DFT results

Q: What does r²SCAN give for CsKORb6 in P1, #1?
A: The occupation n_5p per Cs atom is 6.0, the DOS-weighted average of E − EF over occupied Cs 5p states is -11.20 eV, the occupation n_4p per Rb atom is 6.0, the DOS-weighted average of E − EF over occupied Rb 4p states is -13.26 eV, the occupation n_3p per K atom is 6.0 and the DOS-weighted average of E − EF over occupied K 3p states is -16.35 eV.

Task: estimate the r²SCAN shifted to the HSE06 gap + spin-orbit coupling result for pavonite (AgBi3S5).
Answer: long-wavelength refractive index 3.83, optical dielectric constant 14.7, refractive index at 589 nm 4.49, double refraction at long wavelengths 0.338, birefringence value (Δn) at λ = 589 nm 0.991 and direct absorption onset at α = 1 μm⁻¹ 0.79 eV

Task: estimate the r²SCAN result for Sr5CrN5 in C2/m.
Answer: formation energy -1.0 eV per atom

Task: estimate the r²SCAN result for AsIr2LaSn in P4/nmm, #129.
Answer: average interband dielectric loss factor ε″ over the 800–2500 nm band 26